First-principles data

Task: estimate the RPBE on rescaled r2SCAN geometries result for a free-standing [100] nanowire (d = 0.65 nm) of Al3Ti (titanium trialuminide) in #139 (D022 structure, 8 atoms per repeat, as Al6Ti2).
Answer: maximum magnetic moment per atomic site 1.03 μ_B, minimum local magnetic moment (negative if antiparallel to the largest) -0.01 μ_B and net magnetic moment per 8-atom cell (sum of atomic moments) 1.08 μ_B

Q: What does RPBE on rescaled r2SCAN geometries give for a free-standing 0.46 nm diameter [110] nanowire of CoSi2 in Fm-3m (5 atoms per repeat, as Co2Si3) (remark: functionals differ widely on its moments)?
A: The maximum magnetic moment per atomic site is 0.33 μ_B, the minimum local magnetic moment (negative if antiparallel to the largest) is -0.09 μ_B and the net magnetic moment per 5-atom cell (sum of atomic moments) is 0.23 μ_B.